First-principles data

Formula  Space group  System  Functional  Result
IrV₂Ta  No. 131  -  r2SCAN meta-GGA  electrons per atom (filled shells, Ta 5d) 4.1; band centre from the Fermi level (filled shells, Ta 5d) -2.81 eV; electrons per atom (filled shells, V 3d) 3.9; band centre from the Fermi level (filled shells, V 3d) -1.84 eV; electrons per atom (filled shells, Ir 5d) 7.8; band centre from the Fermi level (filled shells, Ir 5d) -3.91 eV
La₆Sb₄O₁₂Te₃  No. 227  Sb-121 Mossbauer data  r2SCAN meta-GGA  isomer shift against InSb (Sb) -3.35 mm/s; quadrupole coupling (Sb) 14.18 mm/s; field gradient Vzz (Sb) -32.3 ×10²¹ V/m²; field gradient's asymmetry (Sb) 0.00
PdTe  No. 44  -  r2SCAN meta-GGA  permittivity at 633 nm (ε1) -14; permittivity at 633 nm (ε2) 14
SnFeF₆  No. 2  -  r2SCAN+U shifted to the HSE06 gap  calculated onset above band gap 1.35 eV; onset of direct absorption at 10 per μm 6.01 eV; direct absorption at 589 nm 0.00 per μm; efficiency of an ideal solar cell 0.5 μm thick by direct absorption 1.0 %
ordered W₀.₂₅Mo₀.₇₅  No. 225  -  r2SCAN meta-GGA  interband ε2 (0.5 eV) 42; interband ε2 (0.75 eV) 27; interband ε2 (1 eV) 24; interband ε2 (1.25 eV) 20; interband ε2 (1.5 eV) 22; interband ε2 (2 eV) 27
ScNi2Pt  P4/mmm  -  r2SCAN meta-GGA  log moment slope with log volume 1.28; hydrostatic bulk modulus 179 GPa
Fe₂ScYGe₂C  No. 8  -  r2SCAN meta-GGA  formation energy -0.54 eV per atom
InCa₃N  No. 221  -  r2SCAN meta-GGA  absorption of a small sphere in water (400 to 700 nm) 20 μm²/μm³; absorption of a small sphere in water (700 to 1350 nm) 18 μm²/μm³
Sc₂BaTe₄  No. 63  -  r2SCAN+rVV10  hole mass (along c) 0.38 m_e; hole mass (along a) 0.68 m_e; hole mass (along b) 0.80 m_e
CoFe₃Sb₂P₆O₂₄  No. 146  -  r2SCAN+U  electron density of states mass 21 m_e; effective density of conduction states at 300 K 2.5e+21 per cm³; distance to the next conduction band of its spin 0.00 eV; distance to the conduction bottom of the other spin 1.19 eV; hole mass 5.5 m_e; hole density of states mass 5.6 m_e
Mn2FeAl3  P4/mmm  -  r2SCAN meta-GGA  site moments (Mn) 2.83 μB; site moments (Fe) -2.61 μB
Rb3PaU2As6  C2/m  -  r2SCAN+rVV10  electron effective mass 19.00 electron masses